DFT results

compound; symmetry; functional; result
InLiSe₂; Pna2₁; r2SCAN; cell volume per atom 26.4 Å^3/atom
Au₂O₄Sr; I4₁/a; HSE06; theoretical bandgap 3.26 eV
double perovskite AgAuCl₆Cs₂; I4/mmm; r²SCAN+rVV10; highest Γ-point phonon frequency without LO–TO splitting 325 cm⁻¹
LaO₉RbSrTi₃; Cm; r2SCAN; magnetization M 0.00 μB/atom